MACE-MPA-0 (machine-learned potential) predicts that Ti2CN (P4/mmm) (under biaxial strain of +1% in the (001) plane) has a total energy per atom referenced to zero strain of 4.187 meV per atom and a half-trace of the in-plane stress tensor (compression negative) of 6.653 GPa.

SevenNet-0 (machine-learned potential) gives ordered W0.625Mo0.375 (P2) ([001], [010] shear strain component = +2.25%) a total energy per atom referenced to zero strain of 0.508 meV per atom and a shear stress of 0.450 GPa.

PET-OMat-S (machine-learned potential) gives YRe2SiC (Cmcm) (under uniaxial strain of -1.5% in the [100] direction) a total energy per atom referenced to zero strain of 1.724 meV per atom and a longitudinal stress in uniaxial tension (+) or compression (−) of -2.212 GPa.

PET-OMat-S (machine-learned potential) predicts that ZrTa3C4 (C2/m) (under biaxial strain of +1% in the (001) plane) has a total energy per atom referenced to zero strain of 4.369 meV per atom and a half-trace of the in-plane stress tensor (compression negative) of 5.901 GPa.

PET-OMAD-S (machine-learned potential) predicts that Cd3TeS2 (Cmc21) (+3.6% [100] uniaxial strain, lateral dimensions fixed) has a total energy per atom referenced to zero strain of 7.946 meV per atom and a longitudinal stress in uniaxial tension (+) or compression (−) of 2.515 GPa.

rigid-ion Morse (force field) predicts that MgZn2O3 (Imm2) (under uniaxial strain of -1% in the [010] direction) has a total energy per atom referenced to zero strain of 0.343 meV per atom and a longitudinal stress in uniaxial tension (+) or compression (−) of -0.968 GPa.

rSCAN predicts that ordered Sn0.25Si0.75 (Fmm2) ([100], [001] shear strain component = +5.4%) has a total energy per atom referenced to zero strain of 9.749 meV per atom and a shear stress of 2.329 GPa.

GFN1-xTB (tight binding) gives Bi3SbSeTe5 (Pm) (under uniaxial strain of -1.6% in the [100] direction) a total energy per atom referenced to zero strain of 0.925 meV per atom and a longitudinal stress in uniaxial tension (+) or compression (−) of -0.619 GPa.